Compound & Case & Functional & Remark & Result \\
\hline
RuH(PF$_2$)$_2$(PF$_3$) on Ru(0001) & - & rev-vdW-DF2 & this method missed its lab check & formation energy taking Ru(s), HF(g), PH$_3$(g) and H$_2$(g) as the reference states -8.17 eV \\
Mo(CH3NCH2)(N(CH3)2)3 adsorbed on Mo(110) & - & r2SCAN+rVV10//rev-vdW-DF2 & the same calculation in rev-vdW-DF2 missed its lab check & formation energy taking Mo(s), CH$_4$(g), NH$_3$(g) and H$_2$(g) as the reference states 5.35 eV \\
interstitial F in amorphous InGaZnO4 & at a site where it rests at charge -1 as a fluoride ion, with F bonded to Zn at 2.16 Å, In at 2.24 Å, Fermi level at the conduction band minimum, against ½F2 & HSE06 & a learned potential made the glass; not checked against measurements; one site in one model & E$_{form}$, charge state -1 -3.11 eV \\